Simulation summary

Compound	Case	Method	Remark	Segregation energy at the most stable site, relative to a substitutional site in bulk CoSi2 (negative = favorable segregation) [eV]
Cu substituting for Si at the coincidence interface of Si-terminated CoSi2(111) with N-terminated wurtzite AlN(000-1)	one solute atom per 1.10 nm², matched at 9:13 surface cells, rotated by 13.9°, AlN strained by 0.7% and 0.7%	r²SCAN	not checked against measurements; an idealized interface, with no sites tried inside the AlN	-1.30